Computed values

At the DFT (r2SCAN) level, the (001) surface plane of ordered TiGe0.5Si1.5 [C2221, no. 20] (outermost layer TiSi2, subsurface TiGeSi) shows a vacuum work function of 3.71 eV.
According to DFT (r2SCAN), the (101) surface plane of ordered NbGe0.5Si0.5Sb [P-4m2, no. 115] (outermost layer Sb, subsurface Si) has a vacuum work function of 4.81 eV.
At the DFT (r2SCAN) level, the (101) surface plane of Co4Zr4Ge7 [I4/mmm, no. 139] (outermost layer 2 Co, subsurface ZrGe3) shows a vacuum work function of 4.30 eV.
At the DFT (r2SCAN) level, the (10-11) surface plane of InTi2N MAX phase (outermost layer In, subsurface Ti) shows a vacuum work function of 3.83 eV.
According to DFT (r2SCAN), the (101) surface plane of AuPt3Mg4 [P4/mmm, no. 123] (outermost layer Mg, subsurface Pt and Mg) has a vacuum work function of 3.54 eV.
At the DFT (r2SCAN) level, the (103) surface of CaAu2Ge2 [I4/mmm] (ending in Au over Ge) shows a vacuum work function of 4.22 eV.
According to DFT (r2SCAN), the (100) surface plane of L12 Al3Lu [Pm-3m, no. 221] (outermost layer 2 Al, subsurface LuAl) has a vacuum work function of 4.39 eV.
At the r2SCAN+rVV10 level, the (103) surface plane of ZrTbSb [I4/mmm, no. 139] (outermost layer Zr, subsurface Sb) shows a vacuum work function of 3.72 eV.
According to DFT (r2SCAN), the (021) surface plane of Li4Si2H [Cmmm, no. 65] (outermost layer Li, subsurface Si) has a vacuum work function of 3.11 eV.
At the DFT (r2SCAN) level, the (111) surface of Ba2CaOsO6 [Fm-3m] (ending in Ca over Ba) shows a vacuum work function of 1.57 eV.
According to DFT (r2SCAN), the (20-1) surface plane of CrCaOTe2 [C2/m, no. 12] (outermost layer half a plane of Cr, subsurface Te) has a vacuum work function of 5.03 eV.
According to DFT (r2SCAN), the (103) surface plane of Os2YbSi2 [I4/mmm, no. 139] (outermost layer Os, subsurface Si) has a vacuum work function of 4.41 eV.
According to DFT (r2SCAN), the (103) surface plane of In2Sr4N [I41/amd, no. 141] (outermost layer 2 Sr, subsurface In) has a vacuum work function of 2.60 eV.
According to DFT (r2SCAN), the (10-11) surface plane of Sn3Zr5P [P63/mcm, no. 193] (outermost layer half a plane of Zr2P, subsurface ZrSn) has a vacuum work function of 3.74 eV.
According to DFT (r2SCAN), the (101) surface of La3Ni2As2N3 [I4/mmm] (ending in As over Ni) has a vacuum work function of 3.11 eV.
At the DFT (r2SCAN) level, the (10-10) surface plane of SnAgLu [P-62m, no. 189] (outermost layer half a plane of SnAgLu, subsurface Ag) shows a vacuum work function of 3.89 eV.